First-principles data

HgSe4 (space group P3121)
functional: r2SCAN+rVV10
magnetic moment per atom: 0.00 μB/atom